Calculated properties

Compound & Case & Functional & Remark & Theoretical zone-center band gap of the transition-state supercell [eV] & Theoretical Eg (supercell, Γ, product state) [eV] \\
\hline
non-crystalline Hf2Si2O5N2 & reaction Hf-O + H2 → Hf-H + H-O of one molecule with one Hf-O bond, at one 1.96 Å bond picked for a low transition state, with the attacked Hf bonded to 4 O and 2 N, and the leaving O to 1 Si and 1 Hf at an angle of 131° to the bond & PBE0-D3(BJ) on r²SCAN+rVV10 geometries & a learned potential made the glass; the attacked bond doesn't fully break & 5.04 & 5.08 \\